Simulation summary

According to r2SCAN, the (20-25) surface of CsMgH3 (R-3m) has an E_surf of 0.31 J m-2. At the HSE06 level, Rb2VO3 (Cmcm) (remark: the magnetic order is undecided) shows a magnetic moment per atom of 0.17 Bohr magnetons per atom. According to r²SCAN+rVV10, K4OBr2 (I4/mmm) has a bulk modulus B0 of 20 GPa. At the r2SCAN level, D019 WCo3 (P63/mmc) shows a D_calc of 13.02 g/cc, an energy relative to competing phases of 88 meV/atom, a crystal binding energy relative to isolated atoms of 5.45 eV atom⁻¹ and a density of states at the Fermi energy of 0.67 per eV per atom. At the r2SCAN level, As1 Ca1 Li1 O4 (No. 63) shows an average volume per atom of 12.6 Å^3/atom. At the HSE06 level, AlSiCN (Pmc21) shows a calculated VBM–CBM gap of 3.75 eV. At the r2SCAN level, MnRu3Si8 (P4/mmm) shows a max. atomic moment of 0.82 μ_B, a volume magnetization μ0M of 0.03 T, a Fermi-level spin polarization magnitude of 19 % and a ferromagnetic stabilization energy relative to the lowest competing magnetic order of 37 meV per magnetic atom. According to r²SCAN+rVV10, TlBiTe2 (R-3m) has an E_f of -0.34 eV atom⁻¹.